DFT results

When AlCuSrBaO<sub>3</sub>Te (P4/nmm) is calculated with HSE06+D3, the ΔH<sub>f</sub> is -2.39 eV per atom.
When ThGe (102) (I4<sub>1</sub>md) is calculated with r2SCAN meta-GGA, the E<sub>surf</sub> is 0.80 J/m^2.
When half-Heusler PtMgSb (F-43m) is calculated with r2SCAN meta-GGA, the ΔH<sub>f</sub> is -0.79 eV per atom.
When NaB<sub>4</sub>N<sub>4</sub>H (P2<sub>1</sub>/c) is calculated with r2SCAN meta-GGA, the ρ<sub>calc</sub> is 1.91 g/cm3, the signed distance to the hull of all other phases (positive above) is 89 meV/atom and the cohesive energy is 5.80 eV per atom.